Calculated properties

Within DFT (r2SCAN), Sc5As4Te in P6_3/mmc is found to have a ρ_calc of 5.05 g/cm^3, an energy relative to competing phases of 4 meV/atom, a cohesive energy of 4.97 eV per atom and a N(E_F) of 0.26 per eV per atom. Within DFT (r2SCAN), thulium rhodium oxide (Tm3RhO6) in R-3 is found to have a ρ_calc of 8.98 g/cm^3 and an energy relative to competing phases of 23 meV/atom. Ti2VIn intermetallic in P4/mmm was studied in DFT-PBEsol, where its ρ_calc equals 6.55 g/cm^3, its energy relative to competing phases equals -6 meV/atom and its N(E_F) equals 0.95 per eV per atom. Within vdW-DF-cx, InAsTe3 in R3m is found to have a ρ_calc of 6.64 g/cm^3 and an energy relative to competing phases of 10 meV/atom.